We ran DFT (LDA) on B3Sb2As (No. 44) and found that its me* is 0.29 m₀.